First-principles data

Formula; Case; Method; Remark; ¹⁷O NMR quadrupolar coupling parameter C_Q [MHz]
low-density a-InGaZnO₄ (ρ = 5.53 g/cm³); "O atom (bonded to 2 In and 1 Ga; 3.40 Å from the defect) at an O vacancy (charge +2; the missing O was bonded to 2 In and 1 Ga; nearest metals In at 2.2 Å, Ga at 2.3 Å, In at 2.4 Å, In at 3.3 Å and Ga at 3.6 Å)"; HSE06 on r2SCAN geometries; "such values missed their lab check; a learned potential made the glass"; 4.66
amorphous In-Ga-Zn oxide (In:Ga:Zn = 5:1:6); "O atom (bonded to 1 In and 3 Zn; 3.30 Å from the defect) at an O vacancy (charge +2; the missing O was bonded to 1 In, 1 Ga and 2 Zn; nearest metals Zn at 2.0 Å, Ga at 2.1 Å, In at 2.3 Å, Zn at 2.8 Å and Zn at 3.0 Å)"; HSE06 on r2SCAN geometries; "such values missed their lab check; a learned potential made the glass"; 4.49